r2SCAN+rVV10 run on a free-standing (10-10) film of 10 cation layers cut from α (corundum, R-3c) Ga2O3, indexed on a 5.0 × 5.0 × 13.4 Å cell, with 7 H2O taken up on each face per 67 Å² cell (remark: not checked against measurements; some molecules are loosely bound and turn easily; sensitive to the arrangement of H) finished: average bond length of OH bonded to 3 cations on the surface with the lower vacuum level = 2.08 angstrom, average net Bader charge of OH with 3 cation neighbors at the lower-vacuum-level surface = -0.67 e, mean Bader charge of H2O bound to no cations (at the face with the lower vacuum level) = 0.01 e, ⟨d(H2O–cation)⟩ for H2O bound to 1 cation (lower-vacuum-level surface) = 1.98 angstrom, average H2O Bader charge on the termination with the lower vacuum level (species bound to 1 cation) = 0.02 e